DFT results

Formula  System  Method  Result
third transition state in the aqueous cleavage of the Si-C bond of SiF3-C6H5 (a cluster model of a low-k film, as made or after a plasma) by F⁻  3 further explicit waters, etchant at 1 mol/L, associative path; at this point: Si-C breaks and H transfer  B3LYP-D4/C-PCM  length of the Si–C bond to the leaving group 2.176 angstrom; imaginary frequency (absolute value) 1322 1/cm
transition state of the gas-phase ligand exchange Ni(CH2CHCH2)2 + SiH3N(CH3)2 → Ni(CH2CHCH2)(N(CH3)2) + SiH3CH2CHCH2  reaction step 1 of 2 on the singlet potential energy surface  ωB97X-D3(BJ)  distance between the Si and C atoms that become bonded in the reaction 2.05 angstrom; silicon-carbon bond order from Mayer analysis for the bond that the reaction forms 0.81
activated complex in the gas-phase protolytic reaction between SiCl(CH3)3 and HBr that yields SiBrCl(CH3)2 and CH4  on the singlet surface  ωB97X-D3(BJ)  length of the breaking Si–C bond 2.14 angstrom; Mayer bond order for the Si-C bond being cleaved 0.61; length of the breaking H–Br bond 1.94 angstrom; Mayer bond order for the H-Br bond being cleaved 0.33; r_Si–Br (forming bond) 2.86 angstrom; Mayer bond order (MBO) of the Si–Br bond being formed 0.37
transition state of the gas-phase silylation Pt(CH3)2(cod) + Si2Cl6 → Pt(SiCl3)(CH3)(cod) + SiCl3CH3  singlet path, step 2 of 2; cod: 1,5-cyclooctadiene  ωB97X-D3(BJ)  distance between the Si and C atoms that become bonded in the reaction 1.99 angstrom; silicon-carbon bond order from Mayer analysis for the bond that the reaction forms 0.88